{"formula": "Sn3GeSSe7", "sg": "Cm", "xc": "rVV10", "theoretical energy of the lowest unoccupied state relative to the highest occupied state [eV]": 0.036}
{"formula": "behoite (BeH2O2)", "case": "Au substitutional on Be, 1 of 8 replaced", "xc": "PBEsol+D3(BJ)", "net spin magnetisation per cell [Bohr magnetons]": 1, "maximum local spin moment [Bohr magnetons]": 0.433}
{"formula": "La3SbO3", "sg": "C2/m", "case": "Ge substitutional on Sb, 16.7% Ge doping", "xc": "r2SCAN+D3(BJ)-ATM", "remark": "doubtful", "net spin magnetisation per cell [Bohr magnetons]": 0.333, "maximum local spin moment [Bohr magnetons]": 0.078}
{"formula": "(10-10) Zr2Ni4GaSb surface", "sg": "P-3m1", "case": "3.6 Å thick", "xc": "MACE-MPA-0 (machine-learned potential)", "surface energy [J/m^2]": 2.19}
{"formula": "La2H4BrCl", "sg": "P2/m", "xc": "PET-MAD-S 1.6+D3(BJ) (machine-learned potential)", "polycrystalline shear modulus in the Voigt-Reuss-Hill approximation [GPa]": 20.53, "polycrystalline Young's modulus (Hill) [GPa]": 50.82, "highest phonon frequency at q = 0 for the cell used in the calculation [1/cm]": 1175, "ΔE_mix vs. R-3m LaH2Br and R-3m LaH2Cl [meV atom⁻¹]": 0.241, "Poisson's ratio (Voigt–Reuss–Hill average)": 0.238}
{"formula": "Ni9CuSi2", "sg": "P4/mmm", "case": "neutral Cu vacancy defect, relative to the pure elements, supercell of 48 atoms", "xc": "DFT (PBEsol)", "defect formation enthalpy ΔHf [eV]": 1.65}
{"formula": "LaPtAlSi2", "sg": "I4mm", "case": "(100) surface, 10.9 Å film", "xc": "BEEF-vdW", "remark": "doubtful: it includes the strain energy of another functional's geometry", "surface energy [J/m^2]": 1.06}
{"formula": "Ag5In4", "sg": "P-1", "case": "(001) surface, 8.8 Å film", "xc": "HSE06 hybrid DFT", "theoretical band-gap energy [eV]": 0.00}
{"formula": "Mg3Ag4Al", "sg": "I4/mmm", "case": "Cd substitutional on Mg (14-fold site), 1 of 15 replaced", "xc": "r2SCAN+SOC", "density of electronic states g(E) within roughly 0.4 eV on either side of the Fermi level [states/eV per atom]": 0.226}
{"formula": "LaZrN2", "sg": "R-3m", "case": "neutral interstitial N, 28 atoms/cell", "xc": "r2SCAN meta-GGA", "density of electronic states g(E) within roughly 0.4 eV on either side of the Fermi level [states/eV per atom]": 0.237}
{"formula": "rutile MgF2", "sg": "P42/mnm", "case": "Se substituting for F, under -1% of biaxial strain in the (001) plane, 1 in 16", "xc": "DFT (PBEsol)", "net spin magnetisation per cell [Bohr magnetons]": 1, "maximum local spin moment [Bohr magnetons]": 0.506}
{"formula": "WSSe", "sg": "Pnma", "case": "sheet, 2-layer", "xc": "HISS", "remark": "doubtful", "electron effective mass m* [m₀]": 0.28}
{"formula": "(100) NbSn2 surface", "sg": "I4/mmm", "case": "5.4 Å thick", "xc": "r2SCAN+SOC", "remark": "doubtful: it includes the strain energy of another functional's geometry", "surface energy [J/m^2]": 1.28}
{"formula": "AgSn2Se3", "sg": "Immm", "xc": "DFT-LDA", "density of electronic states g(E) within roughly 0.2 eV on either side of the Fermi level [states/eV per atom]": 0.358}
{"formula": "(10-10) BaAu5 surface", "sg": "P6/mmm", "case": "16.0 Å thick", "xc": "r2SCAN+rVV10", "remark": "doubtful: it includes the strain energy of another functional's geometry", "surface energy [J/m^2]": 1.20}
{"formula": "MoNi2", "sg": "I4/mmm", "xc": "vdW-DF3-opt1", "remark": "without LO-TO splitting", "top zone-centre optical mode [1/cm]": 269}
{"formula": "Ir4Ni5", "sg": "I4/mmm", "case": "neutral Ni vacancy defect (next to 8 Ir and 4 Ni), supercell of 27 atoms, under nickel-rich conditions", "xc": "DFT (PBEsol)", "defect formation enthalpy ΔHf [eV]": 1.46}
{"formula": "Sr2CaPt8Pd", "sg": "C2/m", "case": "neutral interstitial Sr, relative to the pure elements, supercell of 36 atoms", "xc": "r2SCAN+SOC", "remark": "doubtful: it includes the strain energy of another functional's geometry", "defect formation enthalpy ΔHf [eV]": 1.68}
{"formula": "NbW2Mo8", "sg": "C2/m", "xc": "r2SCAN+SOC", "density of electronic states g(E) within roughly 0.4 eV on either side of the Fermi level [states/eV per atom]": 0.517}
{"formula": "(010) FeIr5 surface", "sg": "Cm", "case": "4.1 Å thick", "xc": "DFT (PBEsol)", "density of electronic states g(E) within roughly 0.2 eV on either side of the Fermi level [states/eV per atom]": 1.380, "spin polarization near the Fermi level [%]": 1.98, "maximum local spin moment [Bohr magnetons]": 2.844}
{"formula": "Y2ScGa9", "sg": "P4/mmm", "case": "Lu substitutional on Y, 1 of 4 replaced", "xc": "HSE06 hybrid DFT", "energy of substitution [eV]": 0.23}
{"formula": "palmierite-type Ba3Nb2O8", "sg": "R-3m", "case": "Hf substituting for Nb, 1 in 4", "xc": "r2SCAN meta-GGA", "lattice parameter along the a axis [angstrom]": 6.079, "cell parameter along the c axis [angstrom]": 21.45, "avg. dopant–NN distance (4 neighbors) [angstrom]": 1.935, "ΔV/V (per-atom volumes) [%]": 1.012}
{"formula": "BaCaLa2Rh", "sg": "P2/m", "case": "Cd substitutional on Ca, 1 of 6 replaced", "xc": "DFT (PBEsol)", "density of electronic states g(E) within roughly 0.4 eV on either side of the Fermi level [states/eV per atom]": 1.080}
{"formula": "(100) RuRh3 surface", "sg": "I4/mmm", "case": "9.4 Å thick", "xc": "r2SCAN meta-GGA", "theoretical band-gap energy [eV]": 0.00}
{"formula": "Sc3Pd2Cu", "sg": "P4/mmm", "xc": "TM", "density of electronic states g(E) within roughly 0.4 eV on either side of the Fermi level [states/eV per atom]": 0.711}
{"formula": "MgTaIr2", "sg": "P4/mmm", "case": "neutral Ta-on-Ir antisite, 32-atom cell", "xc": "r2SCAN meta-GGA", "density of electronic states g(E) within roughly 0.4 eV on either side of the Fermi level [states/eV per atom]": 0.549}
{"formula": "(100) ordered W0.75Mo0.25 surface", "sg": "P4/nmm", "case": "4.7 Å thick", "xc": "DFT (PBEsol)", "surface energy [J/m^2]": 4.21}
{"formula": "Gd2GeO5", "sg": "P21/c", "case": "Rh substitutional on Ge, 1 of 4 replaced", "xc": "r2SCAN meta-GGA", "net spin magnetisation per cell [Bohr magnetons]": 57, "maximum local spin moment [Bohr magnetons]": 6.928}
{"formula": "normal spinel MgAl2O4", "case": "Cu substitutional on Mg, 25% Cu doping", "xc": "HSE06+SOC", "net spin magnetisation per cell [Bohr magnetons]": 0.949, "maximum local spin moment [Bohr magnetons]": 0.768, "maximum absolute m_orb over all atomic sites [Bohr magnetons]": 0.391}
{"formula": "AgNO3", "sg": "R-3c", "case": "Hg substitutional on Ag, 1 of 6 replaced", "xc": "DFT-LDA", "remark": "doubtful: the moment doesn't fit the electron count, so bands are partly filled on this k-mesh", "net spin magnetisation per cell [Bohr magnetons]": 0.798, "maximum local spin moment [Bohr magnetons]": 0.457}
{"formula": "(110) NbNi surface", "sg": "P4/mmm", "case": "5.7 Å thick", "xc": "r2SCAN meta-GGA", "nearest-neighbor distance averaged over all atoms [angstrom]": 2.621, "separation of the film's two opposite outermost atomic planes [angstrom]": 3.881, "smallest interatomic separation [angstrom]": 2.573}
{"formula": "Ta7Nb5", "sg": "Cmmm", "case": "Zr substitutional on Nb (site 3 of 3), 1 of 10 replaced", "xc": "r2SCAN meta-GGA", "energy of substitution [eV]": 0.47}